Calculated properties

compound; space group; theory; remark; net spin moment [μB/atom]
Ag3Mg4F12; #204; r2SCAN meta-GGA; the magnetic order is undecided; 0.05